Computed values

gas-phase dissociative electron attachment e⁻ + MoCp(OMe) → MoCp + OCH3⁻ by ωB97M-V//ωB97X-D3(BJ) (remark: not checked against measurements) → 0 K thermochemical limit for the reaction 3.38 eV
the gas-phase dissociative electron attachment e⁻ + C2H5I → C2H5⁻ + I, parent molecule: iodoethane by r2SCAN-D4//ωB97X-D3(BJ) (remark: not checked against measurements) → 0 K thermochemical limit for the reaction 2.62 eV
the gas-phase dissociative electron attachment e⁻ + In(hfac) → In⁻ + hfac, hfac: hexafluoroacetylacetonato by ωB97M-V//ωB97X-D3(BJ) (remark: not checked against measurements; an atom's spin-orbit lowering may be too small) → 0 K thermochemical limit for the reaction 3.99 eV
Cl⁺ fragment ion production via e⁻ + NbFCl → NbF + Cl⁺ + 2e⁻ in the gas phase by r2SCAN-D4//ωB97X-D3(BJ) (remark: not checked against measurements) → 0 K thermochemical limit for the reaction 18.12 eV